Mn-doped Σ11 (332)[1-10] symmetric tilt grain boundary in fcc Cu, replacing the most tightly squeezed copper atom, one solute atom for every 1.20 nm²
functional: r2SCAN meta-GGA
remark: this method missed its lab check
ΔE$_{seg}$ (bulk Cu substitutional reference, negative = exothermic segregation): 0.02 eV